Calculated properties

Compound & Space group & System & Method & Remark & Specific surface energy [J/m^2] \\
\hline
MgPdSn & #62 & (112) surface plane & DFT-r2SCAN & - & 0.9 \\
Sr$_{4}$Al$_{6}$WO$_{16}$ & #82 & (301) surface plane & DFT-r2SCAN & perhaps lowered by a distortion & 1.3 \\
CaAl$_{3}$ & #166 & (01$\bar{1}$8) surface plane & DFT-r2SCAN & - & 0.9 \\
LuCuZnAsP & #156 & (11$\bar{2}$0) surface plane & DFT-r2SCAN & - & 1.0 \\
Ba$_{6}$SrBi$_{3}$F$_{8}$ & #55 & (102) surface plane & r2SCAN+rVV10 & - & 0.7 \\
TiAl$_{4}$ & #87 & (231) surface plane & DFT-r2SCAN & - & 1.3 \\
ordered Mg$_{0.75}$Hg$_{0.25}$Te & #121 & (101) surface plane & r2SCAN+rVV10 & - & 0.5 \\
PtS & #84 & (101) surface plane & DFT-r2SCAN & - & 1.1 \\
BiMg$_{2}$AlTe$_{2}$ & #156 & (01$\bar{1}$3) surface plane & r2SCAN+rVV10 & - & 0.6 \\
Ti3W & Fm-3m & (210) surface & DFT-r2SCAN & - & 2.1 \\
KAu5 & P6/mmm & (10-10) surface & DFT-r2SCAN & - & 0.8 \\
Cu6Al2Si & Immm & (011) surface & DFT-r2SCAN & - & 1.3 \\
LiMg$_{6}$N$_{4}$ & #215 & (310) surface plane & DFT-PBEsol & - & 0.1 \\
MnCr$_{2}$O$_{6}$ & #136 & (101) surface plane & DFT-r2SCAN & - & 1.1 \\
Ni3BeSi4 & R-3m & (10-14) surface, no spin & DFT-r2SCAN & - & 1.6 \\
Na2ZnSn4Ge & Cc & (11-3) surface & DFT-r2SCAN & may be polar & 0.6 \\
Ru$_{3}$Ge$_{4}$As$_{3}$ & #229 & (110) surface plane & DFT-r2SCAN & - & 1.3 \\
Ge$_{7}$Te$_{8}$ & #225 & (100) surface plane & DFT-r2SCAN & - & 0.2 \\
MgTe & #225 & (311) surface plane & DFT-r2SCAN & perhaps lowered by a distortion & 0.4 \\
ZnSb$_{2}$ & #92 & (103) surface plane & r2SCAN+rVV10 & perhaps lowered by a distortion & 0.6 \\
Ge2Si2IBr(0001) & P3m1, no. 156 & - & r2SCAN+rVV10 & - & 0.1 \\
antifluorite Li$_{2}$Te & - & (110) surface plane & DFT-r2SCAN & - & 0.3 \\
Tl$_{4}$SiS$_{4}$ & #9 & (021) surface plane & DFT-r2SCAN & - & 0.1 \\
NaAg2TaSeS3 & Pmn21 & (120) surface & r2SCAN+rVV10 & perhaps lowered by a distortion & 0.3 \\